Task: estimate the r²SCAN result for an isolated Bi solute atom in orthorhombic ZrSi2 (space group Cmcm, No. 63) (remark: it replaces Si).
Answer: heat of solution at saturation 1.79 eV and change of volume 14.2 Å³ per solute atom